Computed values

Formula & Symmetry & System & Theory & Remark & Result \\
\hline
the aqueous cleavage of the Si-O bond of Si(CH3)3-OSi(OH)3 (a cluster model of a silylated oxide or low-k film) by water (helped by F⁻) & - & 3 further explicit waters, etchant at 1 mol/L, direct path with no adduct & LC-ωPBE-D3(BJ)/SMD//B3LYP-D4 & this method missed its lab check & Gibbs free energy of association of the separated reactants into the reactant complex at 25 °C 13.8 kJ/mol; Gibbs energy of the transition state relative to the separated reactants (Si-O forms, Si-O breaks and H transfer, 25 °C) 118.0 kJ/mol; relative Gibbs energy of the post-reaction complex (25 °C, separated reactants as zero) 29.8 kJ/mol \\
bare silicon (100) with p(2×2) dimer buckling & - & one impact of a neutral 25 eV He atom, incident along the normal, on a line that passes 1.79 Å from Si at the top and 0.84 Å from Si 1.4 Å below the top, slab at 0 K, at the moment of the greatest force on the projectile & DFT (r2SCAN) & not checked against measurements; one trajectory, not a mean & potential energy V (zero for the slab at rest with the projectile far away) 16.94 eV \\
Ti_Si in CoSi$_{2}$(111) (Si-terminated, top-plane site) & - & off-site relaxation of Ti & rev-vdW-DF2 & - & z(Ti) − z(top atoms of clean surface) -2.04 Å; off-centre displacement of the titanium atom 2.04 Å; Ti–Si NN distance 2.45 Å; Ti–Co NN distance 2.56 Å; Bader charge on Ti 1.12 e; maximum host-atom displacement Δr$_{max}$ 0.26 Å \\
clean ruthenium (0001) surface & - & ordered monolayer of the phosphonic acid C11H26NO3P (R-PO(OH)2 → RPO3H* + ½ H2, R = 11-aminoundecyl), areal density 4.54 nm⁻², 2-molecule supercell & optB88-vdW on rev-vdW-DF2 geometries & not checked against measurements; noisy by about 0.05 eV & Φ$_{bare}$ 5.32 eV \\
amorphous InGaZnO4 (cooled at 3 K/ps) & - & O atom (bonded to 2 In and 1 Ga; to 2 In, 1 Ga and 1 Zn without the defect; 2.69 Å from the defect) at an O vacancy holding one H (charge +1; as H on metal; the missing O was bonded to 3 In; nearest metals In at 1.9 Å, In at 2.2 Å, In at 2.3 Å, Ga at 2.9 Å and Ga at 3.5 Å) & DFT (r2SCAN) & not checked against measurements; a learned potential made the glass; without the cell's charged background, about 0.2 eV higher per unit of positive charge; with the core hole its sign may differ & initial-state chemical shift of the O 1s binding energy from its mean in the defect-free film -0.22 eV; initial-state chemical shift of the O 1s XPS binding energy from the same atom's defect-free value -0.12 eV \\
alpha-Al2O3 & R-3c & F on O's site next to a vacancy of O, charge -1, atom: F with 3 Al at 1.73 to 2.14 Å, part of the defect & r2SCAN ΔSCF & such values missed their lab check, which had only other elements & F 1s core-level shift with respect to F_O in the +1 charge state -2.28 eV; initial-state contribution to the F 1s core-level shift relative to substitutional F on the O site in charge state +1 -2.20 eV; final-state component of the F 1s CLS (vs. F_O with q = +1) -0.08 eV \\
In-Ga-Zn oxide (amorphous, 4:2:3 metal atomic ratio) & - & O atom (neighbours In at 2.19 Å (which has 4 O), In at 2.21 Å (5 O), In at 2.26 Å (6 O), In at 2.35 Å (4 O); 2.92 Å from the defect) at an O vacancy (charge +1; the missing O was bonded to 1 In, 1 Ga and 1 Zn; nearest metals In at 1.5 Å, Zn at 2.1 Å, Zn at 2.8 Å, Ga at 3.2 Å and Ga at 3.4 Å) & LAK on r2SCAN geometries & not checked against measurements; a learned potential made the glass; this form is never the stable one in HSE06 & ¹⁷O isotropic hfcc -74.9 MHz; smallest-magnitude principal component of the oxygen-17 hyperfine interaction -65.1 MHz; principal ¹⁷O hyperfine coupling constant of intermediate magnitude -65.1 MHz; oxygen-17 principal hyperfine parameter A of largest magnitude -94.6 MHz \\
gaseous TiI2 & - & name: titanium diiodide & PBE0-D3(BJ)//ωB97X-D3(BJ) & - & ionisation energy (vertical) 8.06 eV \\
TiN(111) surface with a full O monolayer at bulk-continuation N sites, one in three O present as O-H & - & Mo(CO)6 adsorbed, 0.93 nm² periodic slab model & transition-state theory on optB88-vdW//r2SCAN+rVV10 & not checked against measurements & Arrhenius desorption activation energy of the intact molecule at 250 °C 0.49 eV; lg(k$_{des}$/s⁻¹), molecular desorption, T = 150 °C 11.0; lg(k$_{des}$/s⁻¹), molecular desorption, T = 250 °C 12.2; lg(k$_{des}$/s⁻¹), molecular desorption, T = 350 °C 12.9 \\
amorphous Si$_{3}$N$_{4}$, surface groups: 4.3 NH$_{2}$/nm² + 4.3 NH/nm² & - & reaction N-H* + Ru(acac)3 → N-Ru(acac)2* + Hacac (Ru(acac)3 = tris(acetylacetonato)ruthenium), cell footprint 2.33 nm², gas pressure set to 10 Pa & transition-state theory on rev-vdW-DF2//r2SCAN+rVV10 & this method missed its lab check on sticking probabilities; its edge-sharing tetrahedra may be unusually reactive; one patch of a glass that a learned potential made; the slab has a lower form & lg(r$_{net}$ / s⁻¹) per site, competing pathways excluded, T = 150 °C -11.9; lg(r$_{net}$ / s⁻¹) per site, competing pathways excluded, T = 250 °C -10.3; lg(r$_{net}$ / s⁻¹) per site, competing pathways excluded, T = 350 °C -9.3; lg(r$_{net}$ / s⁻¹) per site, competing pathways excluded, T = 450 °C -8.5 \\
Cu(dmap)2 adsorbed on Al-terminated θ-CuAl2(001) & - & dmap: 1-dimethylamino-2-propoxide & rev-vdW-DF2 & - & change in zero-point energy upon adsorption 0.03 eV; Bader charge on the adsorbate (net) -2.03 e; work-function difference between the surface with and without the adsorbate, one adsorbate per 1.83 nm² -1.17 eV; highest harmonic wavenumber of the adsorbate 3051 cm⁻¹ \\
amorphous SiO2 with 4.1 OH per nm² & - & dicarbonyl(cyclopentadienyl)(ethyl)ruthenium adsorbed on a full inhibitor layer of (dimethylamino)trimethylsilane (bound by SiMe3(NMe2) + H* → SiC3H9* + C2H7N; 2.8 per nm²), less one molecule per cell,, 1.45 nm² cell & transition-state theory on r2SCAN+rVV10 & not checked against measurements; one patch of a glass that a learned potential made; the slab has a lower form; with estimated vibrations & Arrhenius desorption activation energy of the intact molecule at 250 °C 0.59 eV; log10(A$_{des}$ / s⁻¹) for molecular desorption at 250 °C 17.9; lg(k$_{des}$/s⁻¹), molecular desorption, T = 150 °C 10.9; lg(k$_{des}$/s⁻¹), molecular desorption, T = 250 °C 12.3 \\